Computed values

When gaseous SiFI2 (name: fluorodiiodosilyl radical) is calculated with B2GP-PLYP-D3(BJ)//ωB97X-D3(BJ), the AIE is 7.51 eV.

When gaseous Mn(CO) (name: carbonylmanganese) is calculated with B2GP-PLYP-D3(BJ)//ωB97X-D3(BJ) (remark: this method's mean absolute error is over its lab check's limit), the AIE is 6.83 eV.

When gaseous SiF3 (name: silicon trifluoride) is calculated with B2GP-PLYP-D3(BJ)//ωB97X-D3(BJ), the AIE is 9.11 eV and the EA (adiabatic) is 2.31 eV.

We ran r2SCAN-D4//ωB97X-D3(BJ) on gaseous AuCl2 (name: gold dichloride) (remark: not checked against measurements; a ground state's spin is unsure) and found that its AIE is 10.45 eV.

When gaseous LaCl2Br (name: bromodichlorolanthanum) is calculated with ωB97M-V//ωB97X-D3(BJ) (remark: not checked against measurements), the AIE is 9.74 eV, the vertical electron affinity is 1.32 eV, the EA (adiabatic) is 1.41 eV and the vertical electron detachment energy of the anion is 1.54 eV.

We ran PBE0-D3(BJ)//ωB97X-D3(BJ) on gaseous CoMe2 (name: dimethylcobalt) (remark: not checked against measurements) and found that its AIE is 7.68 eV, its vertical electron affinity is 0.93 eV, its EA (adiabatic) is 1.30 eV and its vertical electron detachment energy of the anion is 1.21 eV.

When gaseous RuCl2Br (name: bromodichlororuthenium) is calculated with PBE0-D3(BJ)//ωB97X-D3(BJ) (remark: not checked against measurements; a ground state's spin is unsure), the AIE is 9.35 eV.

When gaseous MnCl(CO)5 (name: pentacarbonylchloromanganese) is calculated with B2GP-PLYP-D3(BJ)//ωB97X-D3(BJ) (remark: not checked against measurements; the double hybrid and the other functionals disagree; a ground state's spin is unsure), the AIE is 9.57 eV.

When gaseous CuF (name: copper monofluoride) is calculated with PBE0-D3(BJ)//ωB97X-D3(BJ) (remark: not checked against measurements; the double hybrid and the other functionals disagree), the AIE is 10.27 eV.

We ran ωB97M-V//ωB97X-D3(BJ) on gaseous [GaF3]2 (name: gallium trifluoride dimer) (remark: not checked against measurements) and found that its AIE is 13.15 eV, its vertical electron affinity is 0.90 eV, its adiabatic electron affinity EA_ad (anion undergoes rearrangement) is 2.35 eV and its vertical detachment energy of the rearranged negative ion is 5.18 eV.

We ran r2SCAN-D4//ωB97X-D3(BJ) on gaseous AsF2Br (name: bromodifluoroarsine) (remark: not checked against measurements) and found that its AIE is 10.90 eV, its EA (adiabatic) is 1.45 eV and its vertical electron detachment energy of the anion is 3.41 eV.

We ran PBE0-D3(BJ)//ωB97X-D3(BJ) on gaseous MnMe2 (name: dimethylmanganese) (remark: not checked against measurements) and found that its AIE is 7.58 eV, its vertical electron affinity is 0.41 eV, its EA (adiabatic) is 0.46 eV and its vertical electron detachment energy of the anion is 0.42 eV.

We ran ωB97M-V//ωB97X-D3(BJ) on gaseous BH2 (name: boron dihydride) and found that its AIE is 8.16 eV.

We ran ωB97M-V//ωB97X-D3(BJ) on gaseous ZrBr3 (name: zirconium tribromide) (remark: not checked against measurements) and found that its AIE is 7.75 eV.

When gaseous ZnMe(iBu) (name: isobutyl(methyl)zinc) is calculated with B2GP-PLYP-D3(BJ)//ωB97X-D3(BJ) (remark: not checked against measurements), the AIE is 8.29 eV.

We ran r2SCAN-D4//ωB97X-D3(BJ) on gaseous GaHEt2 (name: diethylhydridogallium) (remark: not checked against measurements) and found that its AIE is 8.06 eV.